Calculated properties

Li2Mn2(PO4)3 (P21/c, no. 14) by r2SCAN+U → calculated density 3.24 g/cm3, energy above the lowest-energy combination of other phases 8 meV per atom
tetragonal MnCuAs (P4/nmm, no. 129) by r2SCAN+rVV10 → calculated density 7.22 g/cm3, energy above the lowest-energy combination of other phases 54 meV per atom, atomisation energy per atom 3.80 eV per atom, N(EF) 0.15 per eV per atom